1. β-N$_4$Si$_3$, point defect $\mathrm{Va_{N}}$, charge +2, spin 1/2, on the N site with 3 Si at a mean 1.73 Å, about Cs symmetry, nucleus: N with 3 Si at 1.68 to 1.76 Å, 3.79 Å from the atom with the most spin, mean of 2 alike: PBEsol on HSE06 geometries (remark: this charge is never the stable one) isotropic hyperfine parameter A$_{iso}$ of ¹⁴N 3.32 MHz, ¹⁴N anisotropic hyperfine constant b (A∥ = a + 2b) 1.10 MHz, e²Qq/h (¹⁴N) -2.03 MHz, Voronoi atomic spin population ρ 0.021 electrons